DFT results

## free-standing ZrO2 slab (parent phase: monoclinic P21/c, orientation: (110), cation layers: 4), unpassivated
r²SCAN on r²SCAN+rVV10 geometries results
remark: not checked against measurements
surface energy γ (mean of both faces): 1.42 J/m²
energy difference E − Em (m: bulk monoclinic P21/c phase): 856.0 meV per cation
vacuum-level difference ΔE_vac between the two sides (absolute value): 0.00 eV

## free-standing Hf0.5Zr0.5O2 slab (parent phase: monoclinic P21/c, orientation: (100), cation layers: 6), interleaved Hf and Zr planes, top and bottom surfaces each with 1 NH3 adsorbed per 27 Å² cell
PBEsol on r²SCAN+rVV10 geometries results
remark: not checked against measurements
surface energy γ (mean of both faces, relative to the crystal and free NH3 at 0 K): 0.81 J/m²
E − E_ref (ref.: bulk monoclinic P21/c with isolated NH3 at 0 K): 230.3 meV per cation
total-energy change on adsorption per NH3 added to the pristine slab (negative if stabilizing): -1.524 eV